Relaxed structures from a DFT study of interstitial Mn in B4C (Cm)

They can include metastable forms and reference structures, such as a clean host or a free molecule. Learned potentials proposed many of the starting structures, and made any amorphous part.

A periodic cell (B252C63Mn, charge +2, net moment 5 μB), relaxed in r2SCAN:
316
Lattice="1.4589 0 13.2618 -10.6971 -8.391 -4.4211 10.6971 -8.391 4.4211" pbc="T T T"
B -8.287 -9.14 -3.097
B -8.325 -7.415 -3.068
B -5.321 -9.751 -2.142
B -5.375 -7.011 -2.149
B -4.457 -11.188 -1.628
B -8.891 -8.338 -1.618
B -4.5 -5.592 -1.633
B -6.248 -11.188 -1.507
B -6.295 -5.585 -1.517
C -5.238 -8.388 -1.319
B -2.231 -5.604 -0.863
B -2.192 -11.188 -0.837
B -6.578 -8.363 -0.831
C -3.533 -11.188 -0.334
C -7.929 -8.382 -0.349
C -3.558 -5.594 -0.338
C -2.643 -13.981 -0.027
B -4.371 -8.39 0.004
C -2.643 -8.397 -0.027
C -2.648 -2.798 -0.03
B 0.86 -15.305 0.515
B 0.871 -12.616 0.522
B -3.5 -12.547 0.526
B -3.502 -9.829 0.526
B 0.873 -9.761 0.521
B -7.877 -9.743 0.517
B 0.859 -7.071 0.516
B -7.879 -7.019 0.524
B -3.505 -6.955 0.523
B -3.511 -4.234 0.521
B 0.817 -4.233 0.479
B 0.817 -1.361 0.48
B -2.005 -14.872 1.341
B -1.995 -13.079 1.345
B 2.382 -12.087 1.343
B -6.367 -10.285 1.337
B 2.383 -10.29 1.342
B -1.996 -9.298 1.345
B -2.005 -7.505 1.34
B -6.369 -6.494 1.34
B 2.41 -4.845 1.324
B -2.005 -3.699 1.338
B -2.004 -1.895 1.337
B -0.587 -15.838 1.429
B -0.573 -12.095 1.431
B -0.572 -10.28 1.431
B -4.947 -9.301 1.431
B -4.948 -7.483 1.431
B 2.371 -6.569 1.354
B -0.587 -6.537 1.429
B -0.605 -4.721 1.425
Mn 2.143 -2.797 1.361
B -0.605 -0.873 1.425
B 0.926 -15.318 2.277
B -3.432 -12.56 2.274
B 0.943 -12.602 2.271
B 5.326 -12.558 2.271
B -7.805 -9.763 2.267
B -3.434 -9.815 2.275
B 0.944 -9.773 2.27
B 5.324 -9.818 2.272
B 0.925 -7.057 2.278
B -7.807 -7.015 2.271
B -3.432 -6.97 2.271
B 5.323 -6.974 2.27
B 0.878 -4.251 2.296
B -3.435 -4.221 2.272
B 5.376 -4.234 2.28
B 0.878 -1.343 2.298
B -2.56 -13.982 2.79
B 1.821 -11.188 2.789
B -2.56 -8.394 2.791
B 6.197 -8.394 2.788
B 1.805 -5.646 2.803
B -2.563 -2.797 2.784
B 0.022 -11.187 2.899
B -4.355 -8.391 2.902
B 4.402 -8.398 2.904
B -0.005 -5.638 2.913
C 1.064 -13.965 3.107
C -3.304 -11.188 3.1
C 5.452 -11.188 3.098
C -7.677 -8.392 3.095
C 1.064 -8.411 3.107
C -3.304 -5.596 3.095
C 5.459 -5.598 3.102
C 1.053 -2.797 3.114
B -0.276 -13.956 3.591
B -4.646 -11.188 3.574
B 4.107 -11.188 3.573
B -9.021 -8.381 3.569
B -0.276 -8.42 3.591
B 8.467 -8.381 3.559
B -4.647 -5.593 3.572
B 4.119 -5.622 3.59
B -0.301 -2.797 3.582
C -1.617 -13.983 4.082
C -5.988 -11.188 4.078
C 2.769 -11.188 4.079
C -1.617 -8.393 4.082
C 7.139 -8.391 4.083
C -5.984 -5.596 4.08
C 2.768 -5.603 4.072
C -1.626 -2.797 4.084
B 1.945 -13.976 4.421
C 3.678 -13.98 4.393
B -2.432 -11.188 4.417
C -0.698 -11.189 4.391
B 6.316 -11.188 4.419
B -6.809 -8.392 4.416
C -5.077 -8.394 4.393
B 1.945 -8.399 4.421
C 3.678 -8.398 4.393
B -2.441 -5.597 4.42
C -0.71 -5.608 4.399
B 6.326 -5.594 4.425
B 1.95 -2.796 4.435
C 3.687 -2.797 4.39
B -1.56 -12.621 4.942
B 2.82 -12.545 4.944
B -5.936 -9.828 4.94
B -1.558 -9.755 4.941
B 2.818 -9.831 4.945
B 7.188 -9.751 4.941
B -5.936 -6.955 4.939
B -1.566 -7.037 4.946
B 2.82 -6.966 4.944
B 7.191 -7.03 4.944
B -1.564 -4.164 4.946
B 2.818 -4.241 4.938
B -0.049 -15.877 5.762
B 4.328 -13.085 5.762
B -0.045 -12.089 5.758
B -0.045 -10.288 5.757
B -4.423 -9.292 5.761
B 4.327 -9.292 5.762
B -7.38 -7.48 5.85
B -4.427 -7.492 5.762
B 4.329 -7.492 5.761
B -0.05 -6.5 5.762
B -0.051 -4.698 5.76
B 1.371 -3.709 5.848
B 4.329 -3.7 5.758
B 1.371 -1.884 5.849
B -0.052 -0.897 5.76
B 1.372 -14.889 5.851
B 1.377 -13.072 5.853
B -3.001 -12.096 5.851
B 5.747 -12.097 5.852
B -3 -10.279 5.851
B 5.747 -10.279 5.852
B -7.382 -9.303 5.853
B 1.376 -9.303 5.853
B 1.373 -7.486 5.851
B -3.006 -6.506 5.853
B 5.748 -6.501 5.852
B -3.006 -4.687 5.854
B 5.751 -4.683 5.852
B -1.48 -12.61 6.687
B 2.895 -12.561 6.692
B -5.863 -9.806 6.692
B -1.478 -9.766 6.686
B 2.893 -9.814 6.693
B 7.263 -9.763 6.692
B -5.859 -6.962 6.688
B -1.485 -7.018 6.692
B 2.892 -6.969 6.691
B 7.263 -7.015 6.693
B -1.485 -4.173 6.691
B 2.891 -4.222 6.688
B 3.767 -13.986 7.208
B -0.6 -11.188 7.204
B -4.987 -8.387 7.212
B 3.767 -8.391 7.208
B -0.61 -5.597 7.208
B 3.765 -2.797 7.204
B 1.972 -13.983 7.322
B -2.389 -11.187 7.312
B 6.34 -11.187 7.322
B -6.786 -8.373 7.317
B 1.972 -8.391 7.322
B 10.692 -8.346 7.335
B -2.408 -5.595 7.323
B 6.342 -5.592 7.323
B 1.969 -2.796 7.318
C -1.343 -13.981 7.513
C -5.69 -11.188 7.52
C 3.026 -11.188 7.516
C -1.342 -8.395 7.513
C 7.393 -8.389 7.517
C -5.73 -5.592 7.516
C 3.02 -5.592 7.515
C -1.354 -2.797 7.512
B 1.684 -11.188 7.991
B -2.686 -8.37 7.973
B 6.05 -8.392 7.993
B 1.676 -5.604 7.989
C 0.344 -11.188 8.495
C -4.023 -8.381 8.491
C 4.713 -8.389 8.501
C 0.338 -5.596 8.497
B -0.479 -13.984 8.835
C 1.251 -13.986 8.812
B -4.803 -11.188 8.822
C -3.083 -11.188 8.809
B 3.891 -11.188 8.838
C 5.623 -11.189 8.814
B -0.479 -8.392 8.835
C 1.252 -8.392 8.811
B 8.256 -8.386 8.841
C 9.987 -8.379 8.82
C -7.523 -8.34 8.802
B -4.859 -5.586 8.836
C -3.127 -5.592 8.815
B 3.888 -5.592 8.836
C 5.62 -5.592 8.815
B -0.488 -2.796 8.833
C 1.246 -2.798 8.81
B -3.924 -12.637 9.344
B -3.924 -9.739 9.344
B 0.388 -15.419 9.36
B 4.762 -12.624 9.363
B 0.396 -12.548 9.356
B 0.395 -9.829 9.357
B 4.764 -9.752 9.362
B 9.131 -9.821 9.368
B -3.987 -7.024 9.363
B 0.389 -6.957 9.359
B 4.759 -7.03 9.361
B 9.132 -6.949 9.366
B -3.985 -4.153 9.361
B 0.382 -4.237 9.356
B 4.763 -4.157 9.36
B 0.384 -1.358 9.356
B 1.897 -14.884 10.18
B 1.902 -13.084 10.177
B -2.439 -12.086 10.18
B 6.272 -12.089 10.182
B -2.438 -10.29 10.18
B 6.273 -10.288 10.181
B 1.901 -9.293 10.177
B 1.898 -7.493 10.18
B -2.477 -6.495 10.183
B 6.269 -6.494 10.183
B -2.48 -4.693 10.181
B 6.275 -4.694 10.182
B 1.888 -3.699 10.177
B 1.889 -1.896 10.177
B -1.056 -14.89 10.268
B -1.038 -13.077 10.268
B 3.32 -12.096 10.271
B 3.321 -10.279 10.271
B -5.312 -10.194 10.265
B -1.039 -9.299 10.268
B 7.69 -9.297 10.275
B -1.055 -7.485 10.268
B 7.692 -7.478 10.275
B -5.426 -6.478 10.272
B 3.316 -6.504 10.27
B 3.315 -4.681 10.274
B -1.061 -3.707 10.266
B -1.06 -1.886 10.267
B 0.457 -15.399 11.105
B 0.468 -12.559 11.106
B 4.836 -12.608 11.111
B 0.467 -9.816 11.107
B 4.838 -9.768 11.11
B 9.21 -9.811 11.113
B 0.458 -6.977 11.104
B 4.836 -7.023 11.11
B 9.213 -6.966 11.112
B 0.451 -4.225 11.107
B 4.836 -4.179 11.112
B 0.453 -1.369 11.106
B 1.337 -13.979 11.623
B 5.713 -11.188 11.629
B 1.336 -8.398 11.623
B 10.087 -8.389 11.629
B 5.71 -5.599 11.633
B 1.308 -2.797 11.612
B -0.459 -13.98 11.741
B 3.915 -11.187 11.743
B -0.459 -8.395 11.741
B 8.29 -8.388 11.744
B 3.911 -5.611 11.738
B -0.476 -2.796 11.739
C 0.6 -11.188 11.931
C 4.967 -8.392 11.937
C 0.575 -5.602 11.927
B 3.616 -2.797 12.234
B 3.622 -13.957 12.401
B 7.998 -11.188 12.407
B 3.622 -8.419 12.401
B 8.011 -5.615 12.394
C 2.283 -13.967 12.912
C 6.663 -11.188 12.918
C 2.283 -8.409 12.912
C 11.035 -8.39 12.918
C 6.673 -5.604 12.912
C 2.299 -2.797 12.886
B 1.424 -16.733 13.246
C 3.192 -11.189 13.236
C 7.569 -8.394 13.236
B 1.424 -5.643 13.245
C 3.174 -5.645 13.223
B 1.458 -11.188 13.259
B 5.837 -8.399 13.257
B 6.71 -9.833 13.784
B 6.711 -6.962 13.783
B 8.217 -9.293 14.603
B 8.22 -7.491 14.603
B 5.268 -13.065 14.692
B 5.267 -9.31 14.692
B 5.271 -7.506 14.694
B 5.385 -3.792 14.685
C 11.272 -8.383 16.349

A periodic cell (B96C24Mn, charge -1, net moment 2 μB), relaxed in r2SCAN:
121
Lattice="-4.8622 0 8.8409 -8.7521 -5.594 -0.0004 8.7521 -5.594 0.0004" pbc="T T T"
B -0.081 -5.605 0.024
B 0.868 -9.764 0.52
B -3.545 -6.97 0.503
B 0.892 -7.043 0.52
B 5.227 -6.952 0.507
B 5.212 -4.271 0.51
B -3.532 -4.236 0.497
B 0.892 -4.167 0.493
B 0.869 -1.448 0.514
B -6.378 -6.507 1.328
B 2.398 -6.486 1.329
B -6.376 -4.707 1.326
B 2.37 -4.703 1.34
B -1.984 -3.561 1.32
B -2.019 -1.845 1.348
B -0.576 -10.306 1.444
B -2.051 -9.399 1.361
B -1.985 -7.693 1.361
B -4.973 -7.511 1.421
B 3.795 -7.474 1.419
Mn -2.042 -5.644 1.425
B -0.514 -4.452 1.415
B -4.962 -3.701 1.426
B 3.772 -3.732 1.422
B -0.567 -0.91 1.438
B -0.502 -6.888 1.608
B 0.954 -9.769 2.271
B 1.046 -7.08 2.293
B -3.474 -7.03 2.286
B 5.285 -6.957 2.271
B 5.257 -4.27 2.271
B -3.455 -4.184 2.28
B 0.961 -4.164 2.274
B 0.948 -1.435 2.267
B -2.64 -8.47 2.825
B -6.929 -5.605 2.782
B 1.812 -5.603 2.787
B -2.594 -2.758 2.799
B -4.399 -8.435 2.908
B -8.716 -5.604 2.904
B -0.013 -5.597 2.873
B -4.381 -2.786 2.906
C 1.139 -8.425 3.108
C -3.295 -5.604 3.111
C 5.427 -5.614 3.116
C 1.09 -2.8 3.109
B -0.31 -8.191 3.152
B -0.272 -2.817 3.533
B -4.646 -5.616 3.554
B 4.085 -5.61 3.585
C -1.565 -8.393 3.993
C -5.979 -5.607 4.078
C 2.748 -5.606 4.086
C -1.61 -2.799 4.062
C -5.099 -8.414 4.396
B -11.171 -5.592 4.408
C -9.442 -5.595 4.382
B -2.432 -5.607 4.437
C -0.7 -5.6 4.388
B -6.823 -2.833 4.433
C -5.086 -2.801 4.398
B 1.936 -2.804 4.436
B -1.514 -9.73 4.894
B -1.554 -7.062 4.902
B 2.804 -6.972 4.943
B -1.566 -4.163 4.934
B 2.807 -4.25 4.946
B -1.548 -1.438 4.932
B -5.941 -6.966 4.954
B -5.928 -4.248 4.954
B -0.057 -6.514 5.747
B -2.987 -10.274 5.822
B -4.429 -9.31 5.754
B -4.436 -7.513 5.757
B 1.366 -7.501 5.843
B -8.796 -6.502 5.762
B -3.009 -6.525 5.839
B -8.791 -4.705 5.752
B -3.011 -4.695 5.847
B -0.058 -4.71 5.754
B -4.432 -3.704 5.765
B -4.43 -1.902 5.755
B -2.999 -0.909 5.836
B -7.382 -7.492 5.862
B -7.376 -3.725 5.857
B 1.367 -3.718 5.855
B -1.479 -9.77 6.663
B -5.864 -6.971 6.703
B -1.493 -7.036 6.665
B 2.881 -6.982 6.687
B -5.861 -4.248 6.702
B -1.497 -4.185 6.682
B 2.887 -4.236 6.689
B -1.485 -1.427 6.678
B -4.99 -8.407 7.204
B -9.359 -5.6 7.194
B -0.63 -5.613 7.189
B -4.992 -2.806 7.202
B -6.79 -8.414 7.323
B -11.157 -5.598 7.299
B -2.425 -5.617 7.315
B -6.792 -2.808 7.312
C -1.361 -8.399 7.501
C -5.725 -5.613 7.496
C 3.008 -5.609 7.521
C -1.357 -2.811 7.502
B -2.702 -8.414 7.976
B 1.657 -5.608 7.972
B -2.698 -2.793 7.974
B -6.95 -5.616 8.325
C -4.033 -8.412 8.49
C -8.437 -5.602 8.474
C 0.314 -5.611 8.475
C -4.031 -2.792 8.481
C -7.538 -8.459 8.802
B -0.507 -8.386 8.83
C -11.89 -5.601 8.798
C -3.142 -5.624 8.82
C -7.537 -2.762 8.792
B -0.508 -2.825 8.833
B -4.87 -0.01 8.839

A periodic cell (B96C24Mn, charge -2, net moment 1 μB), relaxed in r2SCAN with forces of up to 0.24 eV/Å left:
121
Lattice="-4.8622 0 8.8409 -8.7521 -5.594 -0.0004 8.7521 -5.594 0.0004" pbc="T T T"
B 4.349 -8.396 0.01
B 0.004 -0.015 0.003
B -3.457 -6.944 0.427
B 0.868 -9.752 0.531
B 0.89 -7.013 0.54
B 5.229 -6.959 0.53
B -3.516 -4.24 0.529
B 0.879 -4.152 0.527
B 5.248 -4.237 0.481
B 0.883 -1.44 0.528
B -1.989 -9.3 1.291
B -1.957 -7.489 1.262
B -4.925 -7.438 1.289
B -6.364 -6.476 1.333
B 2.388 -4.688 1.345
B 3.804 -3.677 1.347
B -0.575 -10.294 1.414
B 3.793 -7.487 1.442
B -0.556 -6.489 1.408
B 2.388 -6.487 1.366
B -6.379 -4.689 1.354
B -0.577 -4.677 1.422
B -4.961 -3.71 1.439
B -2.025 -3.714 1.36
B -2.018 -1.906 1.351
B -0.573 -0.923 1.432
B -3.357 -6.913 2.128
B 5.328 -4.235 2.201
B 0.925 -9.767 2.274
B 0.937 -7.008 2.278
B 5.287 -6.965 2.287
B -3.485 -4.259 2.308
B 0.944 -4.165 2.278
B 0.95 -1.422 2.276
B -2.554 -8.355 2.685
B -4.377 -8.239 2.686
B -6.934 -5.58 2.809
B 1.816 -5.594 2.818
B -2.578 -2.81 2.787
B -8.741 -5.6 2.891
B 0.012 -5.59 2.885
B -4.371 -2.805 2.909
C 1.026 -8.389 3.113
C -3.403 -5.65 3.088
C 5.367 -5.594 3.088
C 1.096 -2.79 3.109
B -0.324 -8.394 3.595
B -0.243 -2.799 3.598
B -4.748 -6.136 3.674
B 4.048 -5.23 3.753
C -1.669 -8.373 4.078
C -5.007 -7.725 4.097
C 2.693 -5.667 4.124
C -6.045 -5.509 4.115
C -1.603 -2.805 4.065
Mn -3.723 -9.235 4.308
B -6.653 -8.351 4.361
B 1.919 -8.391 4.434
C -9.472 -5.592 4.379
B -2.49 -5.619 4.387
C -0.714 -5.598 4.369
B 6.273 -5.608 4.407
C -5.088 -2.793 4.398
B -1.561 -7.009 4.935
B 2.801 -6.979 4.942
B -5.933 -4.201 4.922
B -1.573 -4.18 4.912
B -1.569 -1.446 4.931
B -1.59 -9.758 4.958
B -6.067 -6.816 4.983
B 2.929 -4.316 4.963
B -4.378 -7.575 5.741
B -0.029 -4.703 5.714
B -7.389 -7.515 5.844
B -8.801 -6.514 5.751
B -0.049 -6.506 5.754
B -8.798 -4.709 5.755
B -3.013 -4.693 5.837
B -4.434 -3.699 5.758
B 1.439 -3.711 5.79
B -4.438 -1.908 5.767
B 1.368 -7.499 5.866
B -3.003 -6.505 5.875
B -7.378 -3.712 5.858
B -2.99 -0.952 5.864
B -2.999 -10.354 6.008
B -4.388 -9.424 6.072
B -5.836 -6.97 6.678
B -1.485 -7.024 6.683
B 2.878 -6.987 6.7
B 2.845 -4.257 6.742
B -10.199 -4.2 6.702
B -5.859 -4.223 6.685
B -1.477 -4.186 6.651
B -1.475 -1.445 6.674
B -9.337 -5.613 7.194
B -0.607 -5.599 7.186
B -4.993 -2.805 7.213
B -6.776 -8.399 7.303
B -5.01 -8.402 7.268
B -2.398 -5.591 7.315
B -6.794 -2.813 7.334
B -11.123 -5.635 7.354
C -1.382 -8.407 7.515
C -5.694 -5.596 7.51
C -1.346 -2.82 7.464
C 3.001 -5.645 7.559
B -7.045 -5.596 7.941
B -2.744 -8.412 7.964
B 1.659 -5.593 7.991
B -2.685 -2.803 7.961
C -8.378 -5.57 8.455
C 0.317 -5.604 8.484
C -4.018 -2.796 8.494
C -4.052 -8.369 8.551
C -7.497 -8.391 8.75
C -11.88 -5.591 8.821
B -4.846 -5.585 8.833
C -3.117 -5.588 8.819
C -7.526 -2.804 8.822
B -0.471 -2.799 8.765

A periodic cell (B96C24Mn, net moment 3 μB), relaxed in r2SCAN with forces of up to 0.15 eV/Å left:
121
Lattice="-4.8622 0 8.8409 -8.7521 -5.594 -0.0004 8.7521 -5.594 0.0004" pbc="T T T"
B 0.013 -5.573 0.001
B 4.406 -2.827 0.002
B 0.864 -9.714 0.505
B 0.889 -6.998 0.52
B 5.251 -6.961 0.515
B 5.276 -4.253 0.53
B -3.476 -4.211 0.514
B 0.887 -4.131 0.515
B 0.929 -1.433 0.533
B -3.449 -6.977 0.556
B -1.964 -9.295 1.344
B 2.396 -6.482 1.337
B -6.35 -4.764 1.317
B 2.397 -4.686 1.339
B -1.976 -3.693 1.34
B -1.982 -1.895 1.332
B -0.551 -10.271 1.425
B -1.949 -7.494 1.354
B 3.808 -7.487 1.422
B -0.544 -6.489 1.436
B -0.552 -4.677 1.434
B -4.941 -3.715 1.421
B -0.555 -0.899 1.419
B 3.851 -3.744 1.452
B -4.887 -7.573 1.607
B -6.331 -6.648 1.669
B 0.985 -9.76 2.249
B -3.364 -6.987 2.303
B 0.971 -7.006 2.266
B 5.328 -6.979 2.256
B -3.42 -4.225 2.261
B 0.959 -4.167 2.271
B 5.366 -4.237 2.274
B 0.91 -1.431 2.318
B -2.499 -8.403 2.794
B -6.943 -5.588 2.844
B 1.839 -5.584 2.786
B -2.552 -2.799 2.778
B -8.724 -5.578 2.893
B 0.043 -5.591 2.904
B -4.347 -2.8 2.895
B -4.282 -8.431 2.957
C 1.122 -8.387 3.076
C -3.296 -5.599 3.098
C 5.467 -5.61 3.071
C 1.066 -2.82 3.129
B -0.219 -8.379 3.543
B -4.641 -5.58 3.581
B 4.126 -5.596 3.562
B -0.275 -2.812 3.585
C -1.551 -8.368 4.064
C -5.972 -5.563 4.112
C 2.79 -5.579 4.077
C -1.617 -2.791 4.071
B -2.408 -11.176 4.369
B -6.791 -8.385 4.421
C -5.055 -8.383 4.406
B 1.967 -8.377 4.41
C -9.435 -5.573 4.364
B -2.423 -5.582 4.422
C -0.687 -5.583 4.389
C -5.06 -2.785 4.392
B -1.525 -9.732 4.89
B -1.538 -7.016 4.936
B -5.92 -6.94 4.945
B 2.829 -6.942 4.939
B 2.833 -4.224 4.946
B -1.55 -4.147 4.946
B -1.556 -1.427 4.912
B -5.912 -4.208 4.956
B -2.992 -10.227 5.744
B -8.786 -6.481 5.728
B -8.781 -4.667 5.726
B -4.417 -9.268 5.754
B -7.362 -7.472 5.843
B -4.41 -7.475 5.763
B 1.383 -7.471 5.839
B -2.987 -6.489 5.849
B -0.037 -6.483 5.758
B -0.038 -4.684 5.759
B -7.361 -3.684 5.839
B -4.405 -3.682 5.775
B -4.417 -1.885 5.753
B -3 -0.887 5.784
B -2.989 -4.672 5.856
B 1.39 -3.693 5.854
B -1.469 -9.726 6.625
B -1.472 -1.421 6.634
B -5.846 -9.802 6.693
B -5.851 -6.954 6.691
B -1.476 -7 6.686
B 2.895 -6.958 6.686
B -5.851 -4.2 6.694
B -1.472 -4.159 6.691
B -9.336 -5.556 7.134
B -4.971 -8.374 7.21
B -0.602 -5.582 7.202
B -11.291 -5.456 7.173
B -4.971 -2.779 7.219
B -6.767 -8.38 7.319
B -2.396 -5.573 7.319
B -6.773 -2.785 7.312
C -1.359 -8.386 7.498
C -5.724 -5.579 7.52
C 2.995 -5.583 7.507
C -1.358 -2.805 7.505
B -2.7 -8.366 7.993
B -7.069 -5.598 7.985
B 1.659 -5.601 7.979
B -2.667 -2.528 8.13
C -4.035 -8.343 8.506
C -8.407 -5.58 8.498
C 0.333 -5.598 8.503
C -4.055 -2.786 8.509
C -12.018 -5.391 8.593
C -7.483 -8.391 8.816
B -0.487 -8.393 8.825
Mn -10.404 -6.453 8.794
C -3.116 -5.57 8.808
B 3.875 -5.584 8.822
C -7.494 -2.788 8.803

A periodic cell (B96C24Mn, charge +2, net moment 5 μB), relaxed in r2SCAN with forces of up to 0.33 eV/Å left:
121
Lattice="-4.8622 0 8.8409 -8.7521 -5.594 -0.0004 8.7521 -5.594 0.0004" pbc="T T T"
B 4.374 -2.807 0.004
B 0.837 -9.767 0.537
B -3.505 -6.968 0.536
B 0.84 -7.032 0.536
B 5.272 -6.944 0.531
B -3.48 -4.263 0.531
B 0.862 -4.162 0.522
B 5.249 -4.238 0.536
B 0.865 -1.449 0.521
B -6.373 -6.511 1.337
B 2.353 -6.501 1.31
B -6.4 -4.708 1.306
B 2.38 -4.698 1.337
B -0.59 -10.294 1.443
B -2.003 -9.301 1.362
B -4.953 -7.491 1.429
B -2.003 -7.502 1.36
B 3.804 -7.5 1.402
B -0.59 -6.505 1.444
B -0.575 -4.696 1.437
B -4.948 -3.704 1.404
B -1.991 -3.714 1.356
B 3.8 -3.714 1.431
B -1.991 -1.901 1.355
B -0.574 -0.914 1.439
B 0.929 -9.778 2.279
B -3.443 -6.979 2.283
B 0.929 -7.022 2.278
B 5.317 -6.969 2.281
B -3.436 -4.236 2.28
B 0.945 -4.181 2.269
B 5.31 -4.227 2.283
B 0.948 -1.431 2.267
B -2.568 -8.4 2.807
B -6.931 -5.594 2.781
B 1.819 -5.61 2.784
B -2.576 -2.806 2.798
B -4.375 -8.4 2.899
B -8.725 -5.608 2.903
B 0.026 -5.599 2.904
B -4.374 -2.806 2.901
C 1.072 -8.4 3.091
C -3.309 -5.602 3.104
C 5.442 -5.605 3.105
C 1.054 -2.805 3.087
B -0.272 -8.399 3.568
B -4.653 -5.607 3.584
B 4.098 -5.6 3.584
B -0.291 -2.805 3.557
C -1.608 -8.4 4.098
C -6 -5.592 4.072
C 2.752 -5.613 4.073
C -1.624 -2.805 4.079
C -5.14 -8.399 4.364
C -9.437 -5.616 4.395
B -2.416 -5.587 4.406
C -0.686 -5.588 4.397
B -6.818 -2.808 4.419
C -5.088 -2.806 4.387
B 1.905 -2.807 4.412
B -2.417 -0.029 4.406
B -1.535 -9.78 4.944
B -1.532 -7.022 4.946
B 2.811 -6.969 4.941
B -6.002 -6.941 4.931
B 2.754 -4.265 4.93
B -5.938 -4.239 4.94
B -1.555 -4.156 4.946
B -1.553 -1.458 4.945
B -4.535 -9.356 5.701
B -4.537 -7.447 5.7
B -3.01 -10.371 5.827
B -8.809 -6.52 5.769
B -0.028 -6.487 5.767
B -3.011 -6.428 5.829
B -8.78 -4.722 5.764
B -3.001 -4.666 5.849
B -0.057 -4.69 5.768
B -4.43 -3.704 5.756
B -4.429 -1.912 5.753
B -7.405 -7.498 5.859
B 1.377 -7.492 5.856
B -7.374 -3.714 5.858
B 1.348 -3.708 5.861
B -3 -0.946 5.851
Mn -2.973 -8.399 6.575
B -5.903 -6.967 6.7
B -1.406 -6.988 6.733
B 2.893 -6.979 6.687
B -10.162 -4.22 6.732
B -5.858 -4.227 6.687
B -1.488 -4.165 6.7
B 2.851 -4.239 6.7
B -1.487 -1.448 6.699
B -5.019 -8.399 7.244
B -9.35 -5.635 7.225
B -0.597 -5.571 7.228
B -4.979 -2.805 7.204
B -6.802 -8.401 7.346
B -11.157 -5.632 7.334
B -2.405 -5.576 7.335
B -6.764 -2.806 7.327
C -5.737 -5.598 7.515
C 3.017 -5.609 7.514
C -1.356 -2.807 7.526
C -1.28 -8.401 7.598
B -7.076 -5.601 7.997
B 1.678 -5.604 7.998
B -2.699 -2.806 8.009
C -3.973 -8.399 8.549
C -8.41 -5.613 8.513
C 0.344 -5.592 8.514
C -4.043 -2.805 8.5
B -2.422 -8.399 8.675
C -7.512 -8.399 8.833
C -11.896 -5.619 8.81
B -4.876 -5.6 8.837
C -3.144 -5.584 8.811
B -9.124 -2.807 8.84
C -7.446 -2.805 8.834
B -4.876 -0.013 8.837

A periodic cell (B96C24Mn, charge +2, net moment 5 μB), relaxed in r2SCAN with forces of up to 0.14 eV/Å left:
121
Lattice="-4.8622 0 8.8409 -8.7521 -5.594 -0.0004 8.7521 -5.594 0.0004" pbc="T T T"
B -4.374 -8.393 0.011
B 0.005 -5.593 0.013
B 8.735 -5.593 0.004
B -4.374 -2.795 0.011
B 0.86 -9.745 0.521
B -3.498 -6.96 0.534
B 0.869 -7.027 0.539
B 5.244 -6.951 0.538
B -3.495 -4.226 0.533
B 0.867 -4.159 0.54
B 5.246 -4.235 0.537
B 0.861 -1.441 0.52
B -1.986 -7.498 1.345
B -6.372 -6.508 1.315
B -6.371 -4.682 1.313
B -1.986 -3.69 1.347
B -0.578 -10.269 1.428
B -1.998 -9.293 1.354
B -4.942 -7.478 1.439
B 3.804 -7.485 1.446
B -0.572 -6.5 1.446
B 2.382 -6.496 1.357
B -0.573 -4.685 1.445
B 2.382 -4.693 1.355
B -4.941 -3.707 1.441
B 3.805 -3.701 1.448
B -1.999 -1.896 1.353
B -0.578 -0.915 1.43
B 0.949 -9.749 2.262
B -3.411 -6.972 2.275
B 0.943 -7.013 2.283
B 5.32 -6.968 2.282
B -3.411 -4.214 2.274
B 0.942 -4.174 2.284
B 5.322 -4.219 2.281
B 0.948 -1.438 2.26
B -6.878 -5.594 2.71
B -2.553 -8.394 2.801
B 1.816 -5.593 2.803
B -2.554 -2.792 2.801
B -4.345 -8.395 2.913
B -8.776 -5.593 2.865
B 0.025 -5.594 2.922
B -4.345 -2.793 2.913
C 1.071 -8.393 3.106
C -3.161 -5.593 3.068
C 5.427 -5.593 3.101
C 1.07 -2.794 3.106
B -4.502 -5.596 3.445
B -0.28 -8.363 3.574
B 4.08 -5.592 3.561
B -0.28 -2.824 3.574
C -5.806 -5.595 4.006
C -1.613 -8.389 4.099
C 2.756 -5.592 4.098
C -1.613 -2.796 4.099
C -5.065 -8.412 4.401
B 1.947 -8.372 4.419
C -9.584 -5.592 4.385
B -2.394 -5.595 4.433
C -0.678 -5.593 4.419
B 6.254 -5.595 4.435
C -5.065 -2.773 4.4
B 1.946 -2.818 4.418
Mn -7.54 -5.591 4.764
B -5.836 -6.997 4.934
B -5.828 -4.191 4.931
B -1.623 -9.732 4.969
B -1.546 -7.03 4.964
B 2.813 -6.943 4.957
B -1.551 -4.157 4.963
B 2.815 -4.243 4.956
B -1.617 -1.453 4.968
B -4.442 -9.297 5.785
B -4.396 -7.501 5.794
B -0.045 -6.493 5.785
B -0.047 -4.694 5.782
B -4.395 -3.688 5.796
B -4.442 -1.892 5.783
B -3.047 -10.279 5.876
B -7.371 -7.512 5.885
B 1.372 -7.475 5.861
B -8.923 -6.556 5.896
B -2.989 -6.5 5.864
B -2.99 -4.688 5.862
B -8.927 -4.636 5.892
B -7.373 -3.671 5.888
B 1.373 -3.711 5.863
B -3.046 -0.907 5.877
B -1.559 -9.746 6.745
B -5.843 -6.966 6.714
B -1.482 -7.013 6.709
B 2.882 -6.965 6.708
B -5.841 -4.221 6.713
B -1.485 -4.174 6.71
B 2.883 -4.22 6.707
B -1.558 -1.44 6.745
B -4.986 -8.395 7.229
B -0.608 -5.592 7.229
B -4.987 -2.79 7.229
B -6.778 -8.395 7.346
B -11.214 -5.593 7.349
B -9.434 -5.592 7.29
B -2.404 -5.594 7.338
B -6.778 -2.794 7.346
C -1.374 -8.376 7.55
C -5.738 -5.593 7.535
C 3 -5.593 7.529
C -1.374 -2.812 7.549
B -2.713 -8.355 8.032
B 1.659 -5.593 8.017
B -2.712 -2.83 8.032
B -7.075 -5.594 8.051
C -4.055 -8.386 8.518
C -8.427 -5.592 8.52
C 0.326 -5.592 8.524
C -4.055 -2.799 8.517
C -7.507 -8.392 8.823
C -11.915 -5.592 8.817
C -3.129 -5.592 8.826
C -7.507 -2.79 8.824
